First-principles data

At the BEEF-vdW on rev-vdW-DF2 geometries level, an ordered monolayer of the amine C4H11N (R-NH2 → RNH2*, R = butyl) on bare rutile GeO2(110) (remark: not checked against measurements; sensitive to the slab's thickness; a small difference, which magnifies errors; at one density or more, not every molecule is bonded to the surface) shows a ΔE per added molecule (3.74 → 4.20 molecules/nm², ΔE < 0 favorable) of -1.5 eV.

According to B3LYP-D4/C-PCM, the neutral aqueous hydrolysis of Si(SiH3)3-H (a molecular model of silicon) at the Si–H bond (no further explicit waters, etchant at 1 mol/L, direct path with no adduct) (remark: this method missed its lab check) has a free energy difference at 25 °C between the two points that fix the ωB97M-V barrier (upper minus lower) of 201.1 kJ mol⁻¹.

At the r2SCAN+rVV10 level, La,W co-doped antipolar orthorhombic Pbca Hf0.5Zr0.5O2 with 12.5% La and 6.25% W on the cation sites (stress-free, one quasi-random Hf13Zr13La4W2O64 cell) (remark: not checked against measurements) shows a pseudocubic lattice parameter, shortest axis of 5.098 angstrom, a bpc (apc ≤ bpc ≤ cpc) of 5.139 angstrom and a longest cell edge in the pseudocubic setting of 5.301 angstrom.

According to optB88-vdW on rev-vdW-DF2 geometries, an ordered monolayer of the carboxylic acid C7H5F9O2 (R-COOH → RCOO* + ½ H2, R = 1H,1H,2H,2H-perfluorohexyl) on unmodified TiN (100) surface (3.74 molecules per nm², 2 per cell) (remark: not checked against measurements) has a reaction energy per molecule relative to the uncoated surface and gas-phase molecules (negative = favorable) of -3.05 eV.

At the r2SCAN-D4/SMD//B3LYP-D4 level, the aqueous reaction H2O2 + TiF3(OSi(OH)3) → TiF3(OOH) + Si(OH)4 (undissociated molecules at 1 mol/L in pure water, no explicit solvent) (remark: checked against only a few measurements) shows a ΔG of reaction (25 °C) of -10.5 kJ mol⁻¹.

According to r2SCAN+rVV10, a C atom (bonded to H, 2 C and Mo; C-C 1.39 to 1.42 Å, C-Mo 2.42 Å; one of 5 alike) of intact adsorbed Mo(C6H6)2 on adsorbate-free W (110) facet (coverage 0.88 per nm²) (remark: partly dissociated, with a bond stretched by over 18%) has a C–H bond length of 1.08 angstrom and a height relative to the topmost heavy atom of the surface before adsorption of 4.2 angstrom.

According to r2SCAN on r2SCAN+rVV10 geometries, an O atom (in a molecule with no bond to the surface; bonded to H and C; accepting an H bond from O, donating an H bond to O) of intact adsorbed iPrOH on SiO2(0001) (α-quartz, 9.7 geminal silanols/nm²) (coverage 0.70 per nm²) has a ground-state partial charge on O from Bader analysis of -1.20 e, a Bader charge on O in the core-hole state, including the charge of the hole of -0.75 e and a ΔN_Bader of the adsorbate (core-hole state minus ground state, overestimates charge transfer) of 0.12.

According to r2SCAN on HSE06 geometries, N on O's site next to a vacancy of O in θ-Al2O3 (C2/m) (charge 0, spin 1/2, on the O site with 3 Al at a mean 1.83 Å and the O site with 4 Al at a mean 1.93 Å, about Cs symmetry, nucleus: O with 3 Al at 1.75 to 1.88 Å, 1.75 Å from the atom with the most spin, mean of 2 alike) (remark: this charge is never the stable one; in a test radical the isotropic part was over 25% off the all-electron value) has a ¹⁷O isotropic hyperfine coupling constant of -34.4 MHz and a ¹⁷O dipolar hyperfine coupling T (A∥ = a_iso + 2T) of -6.56 MHz.